Computed values

| formula | space group | case | method | remark | result |
|---|---|---|---|---|---|
| Cs3FTe | Pm-3m, No. 221 | substitutional As impurity at the Te site (AsTe), 1/7 substitution | RPBE | - | net spin moment of the cell 1 μB; largest spin moment on one atom 0.759 μB |
| macedonite (lead titanate) | - | substitutional Ga impurity at the Pb site (GaPb), dopant: Ga, 12.5% | PBEsol | - | net spin moment of the cell 1 μB |
| sulfur | P3_221, No. 154 | substitutional Sb (SbS), 1/27 substitution | PBE | - | net spin moment of the cell 0.999 μB; largest spin moment on one atom 0.311 μB |
| ordered Ti0.5Hf0.5O2 | F-43m, No. 216 | substitutional Er impurity at the Hf site (ErHf), 1/4 substitution | r2SCAN+D3(BJ)-ATM | doubtful | net spin moment of the cell 2.292 μB; largest spin moment on one atom 3.042 μB |
| open-framework silicon (Si24) | Cmcm, No. 63 | neutral lattice vacancy (VSi) (site 1 of 3), 36-atom host supercell | r2SCAN | doubtful: the moment doesn't fit the electron count, so bands are partly filled on this k-mesh | net spin moment of the cell 1.331 μB; largest spin moment on one atom 0.216 μB |
| bismuth aluminum iron oxide Bi2AlFeO6 | R3, No. 146 | substitutional Cd impurity at the Fe site (CdFe), 1/4 substitution | PBEsol | not the ground state | net spin moment of the cell 14 μB; largest spin moment on one atom 3.687 μB |
| C15 TiCo2 | Fd-3m | V substituting for Ti, 1 in 8 | PBEsol | doubtful | net spin moment of the cell 0.980 μB |
| Bi2Sb2SeTe5 | Cm | neutral Sb vacancy (next to 3 Se and 3 Te), 30-atom cell | r2SCAN+rVV10 | doubtful | net spin moment of the cell 0.013 μB; largest spin moment on one atom 0.001 μB |